DFT results

monoclinic Ag3Cu3Sn2 intermetallic [Pm], +1% axial strain in the [001] direction by DFT-r2SCAN -> longest Sn–neighbour distance in the first coordination sphere 3.136 Å, strain averaged over the two transverse directions -0.388 %